Computed values

The reaction [C2H6N]* + Ru(tmm)(CO)3 → [C2H6N]Ru(tmm)(CO)2* + CO (Ru(tmm)(CO)3 = tricarbonyl(trimethylenemethane)ruthenium) at a full inhibitor layer of (dimethylamino)trimethylsilane (bound by SiMe3(NMe2) → SiC3H9* + C2H6N*; 0.8 per nm²) on pristine amorphous HfO2 (1.19 nm² supercell, gas pressure 10 Pa) was studied in transition-state theory on ωB97M-V//r2SCAN+rVV10 (remark: not checked against measurements; an unconfirmed saddle; one patch of a glass that a learned potential made; with estimated vibrations), where its log10(r_net / s⁻¹) per site at 150 °C, competing reactions neglected equals -14.6, its log10(r_net / s⁻¹) per site at 250 °C, competing reactions neglected equals -11.9 and its log10(r_net / s⁻¹) per site at 350 °C, competing reactions neglected equals -10.1.
H2O adsorbed on a full inhibitor layer of butyltrihydroxysilane (bound by Si(nBu)(OH)3 + H* → SiC4H11O2* + H2O; 2.8 per nm²) on amorphous SiO2 surface bearing 4.1 OH groups per nm² (simulation cell cross-section 1.45 nm²) was studied in ωB97M-V//r2SCAN+rVV10 (remark: r2SCAN+rVV10 missed its lab check on layers' densities and losses; one patch of a glass that a learned potential made; the slab has a lower form), where its non-dissociative adsorption energy (negative if bound) equals -0.79 eV.
The reaction Mo(C6H6)2 → Mo(C6H6)* + C6H6 at a full inhibitor layer of acetylacetone (enol) (bound by Hacac + NH2* → C5H7O2* + NH3; 3.4 per nm²), less one molecule per cell, on amorphous Si3N4 with 4.3×10¹⁴ cm⁻² NH2 and 4.3×10¹⁴ cm⁻² NH (1.16 nm² supercell, gas pressure 10 Pa) was studied in transition-state theory on rev-vdW-DF2//r2SCAN+rVV10 (remark: not checked against measurements; an unconfirmed saddle; an upper limit; its edge-sharing tetrahedra may be unusually reactive; one patch of a glass that a learned potential made; the slab has a lower form; with estimated vibrations), where its base-10 logarithm of the unimolecular rate constant from the adsorbed state in s⁻¹ at 250 °C equals -10.4.
Within r2SCAN+rVV10, the reaction Mo(cht)(CO)3 → C10H7MoO3* + H* (by C-H scission; Mo(cht)(CO)3 = tricarbonyl(cycloheptatriene)molybdenum) at a full inhibitor layer of butanethiol (bound by BuSH → C4H9S* + ½ H2; 6.1 per nm²) on bare W(110) (1.48 nm² cell) (remark: not checked against measurements; from a constrained structure, not a true saddle; the inhibitors move aside, over an unknown barrier) is found to have a TS energy relative to separated reactants of 6.72 eV and a change in transition-state energy due to the inhibitor (inhibited − uninhibited, most favorable site on each) of 12.83 eV.
The reaction MoO2(acac)2 → C10H13MoO6* + H* (by C-H scission; MoO2(acac)2 = bis(acetylacetonato)dioxomolybdenum) on bare Pt(111) (1.67 nm² cell) was studied in r2SCAN+rVV10 (remark: this method missed its lab check on barriers; its electronic state is in doubt), where its reaction barrier from the adsorbed state equals 0.92 eV and its TS energy relative to separated reactants equals -1.71 eV.
The reaction MoCl5 → MoCl4* + Cl* at a full inhibitor layer of butylphosphonic acid (bound by BuPO3H2 → PC4H10O3* + ½ H2; 5.2 per nm²), less one molecule per cell, on uncovered cubic TaN(100) in a distorted form (1.54 nm² supercell, gas pressure 10 Pa) was studied in transition-state theory on optB88-vdW//r2SCAN+rVV10 (remark: not checked against measurements; each molecule is taken to wait as the bound ion; from a constrained structure, not a true saddle; its electronic state is in doubt; the adsorbed precursor is ionized, so this holds only at about one per cell; the ideal slab's distortion is peculiar to this cell; the reference layer relaxed to a lower form; the top may be a constrained point on the way into the layer; with estimated vibrations), where its log10 of the forward turnover frequency in s⁻¹ at 400 °C, neglecting the reverse reaction equals 0.9.
The reaction Ru(tmm)(CO)3 → C7H5O3Ru* + H* (by C-H scission; Ru(tmm)(CO)3 = tricarbonyl(trimethylenemethane)ruthenium) at a full inhibitor layer of benzenethiol (bound by PhSH → C6H5S* + ½ H2; 1.9 per nm²) on bare Ru(0001) (1.57 nm² cell, gas at 10 Pa) was studied in transition-state theory on optB88-vdW//r2SCAN+rVV10 (remark: not checked against measurements; the inhibitors move aside, over an unknown barrier; the top may be a constrained point on the way into the layer; with estimated vibrations), where its Arrhenius activation energy for reaction from the adsorbed state (250 °C) equals 1.17 eV, its base-10 logarithm of the unimolecular rate constant from the adsorbed state in s⁻¹ at 250 °C equals 1.2, its log10 of the rate constant of the reverse reaction in s⁻¹ at 250 °C equals 4.7 and its log10 of the reactive sticking probability at 250 °C equals -10.9.
The reaction Hf(NEtMe)4 → C12H31HfN4* + H* (by C-H scission, on the surface's metal atoms; Hf(NEtMe)4 = tetrakis(ethylmethylamido)hafnium) on 0.50 ML O/Mo(110) in the (2×1) phase (3-fold hollow sites) (simulation cell cross-section 1.12 nm²) was studied in rev-vdW-DF2//r2SCAN+rVV10 (remark: r2SCAN+rVV10 missed its lab check on barriers; crowded by its periodic images; other bonds change too), where its reaction barrier from the adsorbed state equals 0.36 eV and its TS energy relative to separated reactants equals -1.97 eV.
(cyclopentadienyl)tris(dimethylamido)hafnium adsorbed on bare Cu(100) surface (simulation cell cross-section 1.01 nm²) was studied in transition-state theory on r2SCAN+rVV10 (remark: crowded by its periodic images; the adsorbed molecule has a nearly broken bond), where its activation energy of non-dissociative desorption at 250 °C (Arrhenius) equals 1.87 eV, its log10 of the pre-exponential factor for molecular desorption in s⁻¹ at 250 °C equals 19.2, its base-10 logarithm of the rate constant for desorption of the intact molecule in s⁻¹ at 150 °C equals -3.1, its base-10 logarithm of the rate constant for desorption of the intact molecule in s⁻¹ at 250 °C equals 1.2, its base-10 logarithm of the rate constant for desorption of the intact molecule in s⁻¹ at 350 °C equals 4.1 and its base-10 logarithm of the rate constant for desorption of the intact molecule in s⁻¹ at 450 °C equals 6.1.
Bis(acetylacetonato)dicarbonylruthenium adsorbed on bare Co(0001) surface (simulation cell cross-section 1.47 nm²) was studied in optB88-vdW//r2SCAN+rVV10 (remark: not checked against measurements; crowded by its periodic images; the adsorbed molecule has a nearly broken bond), where its non-dissociative adsorption energy (negative if bound) equals -1.70 eV.
Within transition-state theory on optB88-vdW//r2SCAN+rVV10, the reaction [C6H6O3P]* + Ru(tmm)(CO)3 → [C6H6O3P]Ru(tmm)(CO)2* + CO (Ru(tmm)(CO)3 = tricarbonyl(trimethylenemethane)ruthenium) at a full inhibitor layer of phenylphosphonic acid (bound by PhPO3H2 → PC6H6O3* + ½ H2; 4.5 per nm²) on bare TiN(100) (1.78 nm² cell, gas at 10 Pa) (remark: not checked against measurements; from a constrained structure, not a true saddle; its electronic state is in doubt; with estimated vibrations) is found to have a base-10 logarithm of the unimolecular rate constant from the adsorbed state in s⁻¹ at 250 °C of -42.4.
Tricarbonyl(trimethylenemethane)ruthenium adsorbed on a full inhibitor layer of butanethiol (bound by BuSH + OH* → C4H9S* + H2O; 5.7 per nm²) on model of the native oxide film on cobalt, wurtzite CoO(0001) with bridging OH at a surface density of 5.7 nm⁻² (simulation cell cross-section 1.40 nm²) was studied in optB88-vdW//r2SCAN+rVV10 (remark: not checked against measurements; this method nearly closes the oxide's gap), where its non-dissociative adsorption energy (negative if bound) equals -0.50 eV.
Within transition-state theory on optB88-vdW//r2SCAN+rVV10, the reaction Si-H* + GeCl4 → Si-Cl* + GeHCl3 on Si0.5Ge0.5(100)-(2×1), with one H on each dimer atom (1.22 nm² cell, gas at 10 Pa) (remark: r2SCAN+rVV10 missed its lab check on sticking probabilities; one random arrangement of the alloy; with estimated vibrations) is found to have a log10(r_net / s⁻¹) per site at 150 °C, competing reactions neglected of -8.4, a log10(r_net / s⁻¹) per site at 250 °C, competing reactions neglected of -6.6, a log10(r_net / s⁻¹) per site at 350 °C, competing reactions neglected of -5.5 and a log10(r_net / s⁻¹) per site at 450 °C, competing reactions neglected of -4.6.
Within transition-state theory on r2SCAN+rVV10 (no better than guessing on published processes), the initial uptake of tetraisopropoxohafnium with no inhibitor on Cu(111) (clean) vs. a-HfO2 (6.7 OH nm⁻²) (10 Pa precursor partial pressure) (remark: this method missed its lab check on sticking probabilities; first steps on ideal surfaces, not a film's selectivity; one patch of a glass that a learned potential made; this approach missed its lab check on selectivity; uptake on Cu(111) may be too high; uptake on HfO2 may be too high) is found to have a log10 of the relative uptake rate on Cu(111) versus HfO2 at 150 °C of 0.0, a log10 of the relative uptake rate on Cu(111) versus HfO2 at 250 °C of 0.0 and a log10 of the relative uptake rate on Cu(111) versus HfO2 at 350 °C of 0.0.
Within rev-vdW-DF2//r2SCAN+rVV10, the reaction MoCl5 → MoCl4* + Cl* at a full inhibitor layer of (dimethylamino)dimethyl(3,3,3-trifluoropropyl)silane (bound by SiMe2(C2H4CF3)(NMe2) + H* → SiC5H10F3* + C2H7N; 1.8 per nm²) on amorphous Al2O3 surface bearing 7.2 OH groups per nm² (simulation cell cross-section 1.11 nm²) (remark: not checked against measurements; a product has no bond to the surface, and might desorb; a surface atom is drawn up, over an unknown barrier; one patch of a glass that a learned potential made; other bonds change too; the slab has a lower form) is found to have a ΔE, separated reactants → adsorbed products of -1.28 eV.
Within transition-state theory on r2SCAN+rVV10, the reaction [C6H5N]H* + Hf(NMe2)4 → [C6H5N]Hf(NMe2)3* + HNMe2 (Hf(NMe2)4 = tetrakis(dimethylamido)hafnium) at a full inhibitor layer of aniline (bound by aniline → C6H6N* + ½ H2; 3.0 per nm²) on bare Rh(111) surface (0.99 nm² supercell, gas pressure 10 Pa) (remark: not checked against measurements; r2SCAN+rVV10's magnetism here may be an artefact; with estimated vibrations) is found to have a log10(r_net / s⁻¹) per site at 150 °C, competing reactions neglected of -2.6, a log10(r_net / s⁻¹) per site at 250 °C, competing reactions neglected of -3.4 and a log10(r_net / s⁻¹) per site at 350 °C, competing reactions neglected of -3.9.
The reaction O-H* + Ta(NMe2)5 → O-Ta(NMe2)4* + HNMe2 (Ta(NMe2)5 = pentakis(dimethylamido)tantalum) on disordered RuO2/Ru(0001) with 3.8 OH nm⁻², a stand-in for ruthenium's native oxide (simulation cell cross-section 1.57 nm²) was studied in RPBE//r2SCAN+rVV10 (remark: not checked against measurements; its electronic state is in doubt; one patch of a glass that a learned potential made), where its ΔE, separated reactants → adsorbed products equals 0.15 eV, its energy of the separated products relative to the separated reactants equals -0.20 eV, its E(separated products) − E(separated reactants), with the surface annealed equals -0.09 eV and its reaction energy for desorption of the gaseous product equals -0.35 eV.
Within r2SCAN+rVV10, (2,4-dimethylpentadienyl)(ethylcyclopentadienyl)ruthenium adsorbed on amorphous WO3 with 4.1 OH/nm² (model of the native oxide on W) (simulation cell cross-section 1.46 nm²) (remark: not checked against measurements; one patch of a glass that a learned potential made) is found to have a non-dissociative adsorption energy (negative if bound) of -1.10 eV.
Within transition-state theory on HSE06-D3(BJ)//r2SCAN+rVV10, the reaction [C2H5O]* + HfCl4 → Cl* + [C2H5O]HfCl3 at a full inhibitor layer of ethanol (bound by EtOH + OH* → C2H5O* + H2O; 3.4 per nm²) on amorphous MoO3 with 4.1 OH/nm² (model of the native oxide on Mo) (1.46 nm² supercell, gas pressure 10 Pa) (remark: not checked against measurements; from a constrained structure, not a true saddle; one patch of a glass that a learned potential made; with estimated vibrations) is found to have a log10(r_net / s⁻¹) per site at 150 °C, competing reactions neglected of -0.3, a log10(r_net / s⁻¹) per site at 250 °C, competing reactions neglected of 2.8 and a log10(r_net / s⁻¹) per site at 350 °C, competing reactions neglected of 3.8.